Calculated properties

bare W(110) substrate, ordered monolayer of the phosphonic acid C12H27O3P (R-PO(OH)2 → RPO3H* + ½ H2, R = dodecyl), packing density 4.72 molecules/nm², 1 per supercell / rev-vdW-DF2 (remark: this kind of calculation missed its lab check; such changes were mostly too negative) / change in work function on coating: -3.13 eV
bare Cu(111) substrate, ordered monolayer of the sulfonic acid C10H5F17O3S (R-SO3H → RSO3* + ½ H2, R = 1H,1H,2H,2H-perfluorodecyl), packing density 3.04 molecules/nm², 1 per supercell / r2SCAN+rVV10 on rev-vdW-DF2 geometries (remark: this kind of calculation missed its lab check; such changes were mostly too negative) / change in work function on coating: -0.06 eV